DFT results

DFT-PBEsol run on Zr₂V₂CN [P2/m] finished: theoretical density = 6.479 g cm⁻³, average distance from each atom to its closest neighbor = 2.061 Å, length of lattice vector a = 4.983 Å, unit-cell edge length b = 3.093 Å, unit-cell edge length c = 5.308 Å, angle β between the conventional lattice vectors a and c = 103.5 deg
DFT-r2SCAN run on K₂TlTaSe₄ [I4̄2m] finished: theoretical density = 5.026 g cm⁻³, average distance from each atom to its closest neighbor = 2.732 Å, length of lattice vector a = 8.039 Å, unit-cell edge length c = 7.970 Å, K-site bond length averaged over the 4 nearest neighbours = 3.313 Å
DFT-PBEsol run on MnSe (manganese selenide) [Cmc2₁] finished: theoretical density = 4.817 g cm⁻³, average distance from each atom to its closest neighbor = 2.457 Å, length of lattice vector a = 4.053 Å, unit-cell edge length b = 6.834 Å, unit-cell edge length c = 6.666 Å, Se-site bond length averaged over the 4 nearest neighbours = 2.466 Å; vs measured: MnSe (cubic, Fm-3m): density = 5.45 g/cm³ (298 K)
DFT-PBEsol run on Zr₄GaZnC₂ [P6̄m2] finished: theoretical density = 6.555 g cm⁻³, average distance from each atom to its closest neighbor = 2.451 Å, length of lattice vector a = 3.288 Å, unit-cell edge length c = 14.18 Å, Zn-site bond length averaged over the 12 nearest neighbours = 3.134 Å